At the harmonic transition-state theory on optB88-vdW//rev-vdW-DF2 level, the conversion of Al(CH3)* + H* to Al* + CH4* over Al3Ta(110) with Al termination (remark: the same calculation in rev-vdW-DF2 missed its lab check on barriers) shows a common logarithm of the rate constant of the back reaction in s⁻¹ per site, at 300 °C and unit coverages of -5.8.
According to harmonic transition-state theory on r2SCAN+rVV10//rev-vdW-DF2, the dissociation of PH2* into PH* and H* on Si-terminated hexagonal MoSi2(10-11) (remark: the same calculation in rev-vdW-DF2 missed its lab check on barriers; the saddle is mainly another motion than the bond's breaking) has a common logarithm of the rate constant of the back reaction in s⁻¹ per site, at 300 °C and unit coverages of 6.2.
At the harmonic transition-state theory on optB88-vdW//rev-vdW-DF2 level, RuOF* → RuO* + F* on Ru(0001) already carrying 23.6 × 10¹⁴ B adatoms/cm² (cell cross-section 1.02 nm^2) (remark: the same calculation in rev-vdW-DF2 missed its lab check on clean surfaces' barriers; the surface itself rearranges; the layer rearranges into a lower form than its reference; the layer has a lower arrangement that the search missed; the search may have missed a lower arrangement of the layer; only an estimate, as no saddle converged) shows a common logarithm of the rate constant of the back reaction in s⁻¹ per site, at 300 °C and unit coverages of 3.6.
At the harmonic transition-state theory on optB88-vdW//rev-vdW-DF2 level, H2O* + O* → 2 OH* on the Ni/Si-terminated NiSi(111) surface (remark: the same calculation in rev-vdW-DF2 missed its lab check on barriers) shows a common logarithm of the rate constant of the back reaction in s⁻¹ per site, at 300 °C and unit coverages of 3.7.
At the harmonic transition-state theory on r2SCAN+rVV10//rev-vdW-DF2 level, I abstraction from SiI3OC(CH3)(CHC(CH3)(O))* by the Ru/Si-terminated CsCl-type RuSi(110) surface to give SiI2OC(CH3)(CHC(CH3)(O))* and I* (remark: the same calculation in rev-vdW-DF2 missed its lab check on barriers; it probably has a faster way to split) shows a common logarithm of the rate constant of the back reaction in s⁻¹ per site, at 300 °C and unit coverages of -7.3 and a base-10 logarithm of the reactive sticking coefficient at 300 °C of 0.0.
According to harmonic transition-state theory on RPBE//rev-vdW-DF2, the SiH2I2* → SiHI2* + H* step on the Si-terminated IrSi(011) slab (axes b < a < c) (remark: it probably has a faster way to split) has a common logarithm of the rate constant of the back reaction in s⁻¹ per site, at 300 °C and unit coverages of -0.9 and a base-10 logarithm of the reactive sticking coefficient at 300 °C of -6.8.
At the harmonic transition-state theory on r2SCAN+rVV10//rev-vdW-DF2 level, the Al(C2H5)3 + RuCl2(CO)3 → Al(C2H5)3Cl + RuCl(CO)3 reaction with all species adsorbed on Al-terminated RuAl(100) (remark: the same calculation in rev-vdW-DF2 missed its lab check on barriers; a pose with a barely broken bond is lower; only an estimate, as no saddle converged) shows a common logarithm of the rate constant of the back reaction in s⁻¹ per site, at 300 °C and unit coverages of 6.4.
At the harmonic transition-state theory on r2SCAN+rVV10//rev-vdW-DF2 level, bond cleavage in adsorbed SiCl3N(C(CH3)(NCH(CH3)2))(CH(CH3)2) yielding the adsorbates iPr-amd and SiCl3 on silicon-terminated CoSi2(111) (iPr-amd: N,N'-diisopropylacetamidinate) (remark: the same calculation in rev-vdW-DF2 missed its lab check on barriers; a lower path, on which other bonds change too, may exist) shows a common logarithm of the rate constant of the back reaction in s⁻¹ per site, at 300 °C and unit coverages of -25.7 and a base-10 logarithm of the reactive sticking coefficient at 300 °C of -24.8.
At the harmonic transition-state theory on r2SCAN+rVV10//rev-vdW-DF2 level, the reaction BC* → B* + C* on Al/Sc-terminated Al3Sc(111) (remark: the same calculation in rev-vdW-DF2 missed its lab check on barriers; the surface itself rearranges; an adsorbed atom has sunk below the surface) shows a common logarithm of the rate constant of the back reaction in s⁻¹ per site, at 300 °C and unit coverages of 6.6.
At the harmonic transition-state theory on rev-vdW-DF2 level, the reaction TiCp2* + H* → Ti(Cp)* + CpH* on Al-terminated Al3Ti(110) (remark: this method missed its lab check on barriers; a lower path, on which other bonds change too, may exist; the barrier may be far too high, as the path may not begin at the reactant's lowest pose; the path may not begin at the reactant's pose; DFT didn't follow the whole path) shows a common logarithm of the rate constant of the back reaction in s⁻¹ per site, at 300 °C and unit coverages of 3.3.
According to harmonic transition-state theory on optB88-vdW//rev-vdW-DF2, CoCl2* + Al* → AlCl* + CoCl* on the Al/Co-terminated CoAl(110) surface (remark: the same calculation in rev-vdW-DF2 missed its lab check on barriers; the program warned about an electronic state; the saddle is only one stage's, and another may be higher; DFT didn't follow the whole path) has a common logarithm of the rate constant of the back reaction in s⁻¹ per site, at 300 °C and unit coverages of 1.8.
According to harmonic transition-state theory on RPBE//rev-vdW-DF2, the reaction Al(CH3CH(CH2)CH3)(Cp)* → Al(Cp)* + CH3CH(CH2)CH3* on Al-terminated θ-CuAl2(001) (remark: the path may not begin at the reactant's pose) has a common logarithm of the rate constant of the back reaction in s⁻¹ per site, at 300 °C and unit coverages of 5.8.
At the harmonic transition-state theory on optB88-vdW//rev-vdW-DF2 level, the reaction Mo((CH3)3CN)2Cl2* + Al(CH3)3* → Mo((CH3)3CN)2Cl* + Al(CH3)3Cl* on Mo(110) (remark: the same calculation in rev-vdW-DF2 missed its lab check on barriers; a pose with a barely broken bond is lower; only an estimate, as no saddle converged) shows a common logarithm of the rate constant of the back reaction in s⁻¹ per site, at 300 °C and unit coverages of 10.0.
According to harmonic transition-state theory on r2SCAN+rVV10//rev-vdW-DF2, the reaction MoNI3* → MoI3* + N* on Mo/N-terminated β-Mo2N(001) (remark: the same calculation in rev-vdW-DF2 missed its lab check on barriers; the barrier may be far too high, as the path may not begin at the reactant's lowest pose; only an estimate, as no saddle converged) has a common logarithm of the rate constant of the back reaction in s⁻¹ per site, at 300 °C and unit coverages of 8.1.
At the harmonic transition-state theory on RPBE//rev-vdW-DF2 level, the reaction cyclo[CH(Si)CHCHCHCH]* → (Cp)* + Si* on Ni-terminated δ-Ni2Si(100) (axes b < a < c) (remark: the surface itself rearranges) shows a common logarithm of the rate constant of the back reaction in s⁻¹ per site, at 300 °C and unit coverages of 8.7.
At the harmonic transition-state theory on RPBE//rev-vdW-DF2 level, the bond scission of adsorbed W(CH2)(CH3) that gives W(CH3)* and CH2* on Si-terminated WSi2(112) with the tetragonal crystal structure (remark: the surface itself rearranges) shows a common logarithm of the rate constant of the back reaction in s⁻¹ per site, at 300 °C and unit coverages of 4.3.
At the harmonic transition-state theory on r2SCAN+rVV10//rev-vdW-DF2 level, the reaction Ir(CH2CHCH2)(CO)3* + O* → Ir(CO)3* + CH2CH(CH2)O* on the Ir(111) surface (remark: the same calculation in rev-vdW-DF2 missed its lab check on barriers; the saddle is only one stage's, and another may be higher; the barrier may be far too high, as the path may not begin at the reactant's lowest pose; DFT didn't follow the whole path) shows a common logarithm of the rate constant of the back reaction in s⁻¹ per site, at 300 °C and unit coverages of -10.3.
At the harmonic transition-state theory on r2SCAN+rVV10//rev-vdW-DF2 level, the elementary step AlHF* + * → AlH* + F* on Rh(111) (remark: the same calculation in rev-vdW-DF2 missed its lab check on barriers; the slab's lower magnetic state isn't used) shows a common logarithm of the rate constant of the back reaction in s⁻¹ per site, at 300 °C and unit coverages of 11.3.
At the harmonic transition-state theory on r2SCAN+rVV10//rev-vdW-DF2 level, the surface reaction TiBr4* + AlI3* → AlBrI3* + TiBr3* on the Al-terminated γ-TiAl(110) surface (remark: the same calculation in rev-vdW-DF2 missed its lab check on barriers; the energy of spin polarization is rev-vdW-DF2's; no saddle, as the path falls straight to the products; the slab's lower magnetic state isn't used; a reactant or product has no intact minimum) shows a common logarithm of the rate constant of the back reaction in s⁻¹ per site, at 300 °C and unit coverages of 3.7.
At the harmonic transition-state theory on RPBE//rev-vdW-DF2 level, surface dissociation of adsorbed O2 to 2 adsorbed O atoms on the silicon-terminated (10-12) facet of TaSi2 (remark: the surface itself rearranges; it probably has a faster way to split; no saddle, as the path falls straight to the products; a reactant or product has no intact minimum) shows a common logarithm of the rate constant of the back reaction in s⁻¹ per site, at 300 °C and unit coverages of -27.1.
According to harmonic transition-state theory on optB88-vdW//rev-vdW-DF2, the elementary step *Al(CH3)3Cl + *WOCl3 → *Al(CH3)2Cl + *WO(CH3)Cl3 on the W(110) surface (remark: the same calculation in rev-vdW-DF2 missed its lab check on barriers; the barrier may be far too high, as the path may not begin at the reactant's lowest pose; only an estimate, as no saddle converged; further bonds break past the saddle) has a common logarithm of the rate constant of the back reaction in s⁻¹ per site, at 300 °C and unit coverages of -4.7.
At the harmonic transition-state theory on r2SCAN+rVV10//rev-vdW-DF2 level, Al-to-Rh ligand transfer on Al/Rh-terminated RhAl(110) (Al(CH3CH(CH2)CH3)3Cl* + RhCl2* → Al(CH3CH(CH2)CH3)2Cl* + Rh(CH3CH(CH2)CH3)Cl2*) (remark: the same calculation in rev-vdW-DF2 missed its lab check on barriers; an adsorbate has partly split; a much lower path may exist; further bonds break past the saddle) shows a common logarithm of the rate constant of the back reaction in s⁻¹ per site, at 300 °C and unit coverages of -5.8.
At the harmonic transition-state theory on RPBE//rev-vdW-DF2 level, the elementary step SiCl4* → SiCl3* + Cl* on the Si termination of C54-TiSi2(111) at 8.8 nm⁻² Si precoverage (cell cross-section 1.36 nm^2) (remark: DFT didn't follow the whole path) shows a common logarithm of the rate constant of the back reaction in s⁻¹ per site, at 300 °C and unit coverages of -0.8 and a base-10 logarithm of the reactive sticking coefficient at 300 °C of -14.8.
At the harmonic transition-state theory on RPBE//rev-vdW-DF2 level, the reaction Co(acac)3* → Co(CH3C(O)CHC(CH2)O)(acac)2* + H* on Co/Si-terminated CoSi(100) (acac: acetylacetonate) shows a common logarithm of the rate constant of the back reaction in s⁻¹ per site, at 300 °C and unit coverages of 3.1 and a base-10 logarithm of the reactive sticking coefficient at 300 °C of -24.2.
According to harmonic transition-state theory on rev-vdW-DF2, the HCN* → CH* + N* step on the Si-terminated PtSi(011) slab (axes b < a < c) (remark: this method missed its lab check on barriers; the surface itself rearranges; a lower minimum than the products' lies just after the saddle; a much lower path may exist) has a common logarithm of the rate constant of the back reaction in s⁻¹ per site, at 300 °C and unit coverages of 8.0.